Computed values

RaPo3 (space group P4/mbm) by PBEsol (remark: without LO-TO splitting) -> highest phonon wavenumber at q = 0 (without LO–TO splitting) 107 1/cm
cubic ScF3, H substituting for F, sublattice concentration 1/24 by MGGAC -> computed largest spacing between adjacent energy levels near the Fermi level 5.220 eV, computed E_gap (HOMO-LUMO) 5.220 eV